Simulation summary

- tetragonal MnCu₅P [P4/mmm]: MACE-MPA-0 (machine-learned potential) lowest optical phonon frequency at Γ (imaginary shown as negative) 108.7 cm^-1
- tetragonal PbGe₄Se₃Te₂ [I4mm]: MACE-MPA-0 (machine-learned potential) lowest optical phonon frequency at Γ (imaginary shown as negative) -85.28 cm^-1
- InAl2 [P-3m1], -2% biaxial strain in the (0001) plane: GGA-PBEsol lowest optical phonon frequency at Γ (imaginary shown as negative) 40.27 cm^-1
- tetragonal Y₁₂AlSn₃ [P4/mmm]: MACE-MPA-0 (machine-learned potential) lowest optical phonon frequency at Γ (imaginary shown as negative) 42.31 cm^-1
- orthorhombic In₆PAs₅ [C222]: GFN1-xTB (tight binding) lowest optical phonon frequency at Γ (imaginary shown as negative) 13.19 cm^-1
- tetragonal SrLa₄Mg [P4/mmm]: GGA-PBEsol lowest optical phonon frequency at Γ (imaginary shown as negative) 39.31 cm^-1
- cubic TaNi₇ [Fm-3m]: MACE-MPA-0 (machine-learned potential) lowest optical phonon frequency at Γ (imaginary shown as negative) 73.75 cm^-1
- tetragonal CrTeO₆ [P4/mmm]: CHGNet 0.3.0 (machine-learned potential) lowest optical phonon frequency at Γ (imaginary shown as negative) -276.3 cm^-1
- hexagonal Hf₆RuTeSe [P-6]: PET-OMat-S (machine-learned potential) lowest optical phonon frequency at Γ (imaginary shown as negative) 65.86 cm^-1
- Lu4InGaN2 [P-6m2]: PET-OMat-S (machine-learned potential) lowest optical phonon frequency at Γ (imaginary shown as negative) 39.78 cm^-1
- triclinic C₁₄H₄S₁₂ [P-1], at 2 GPa: rVV10 lowest optical phonon frequency at Γ (imaginary shown as negative) 56.43 cm^-1
- monoclinic Ba₂CoHgO₄ [P2/m]: PET-OMat-S (machine-learned potential) lowest optical phonon frequency at Γ (imaginary shown as negative) -227.3 cm^-1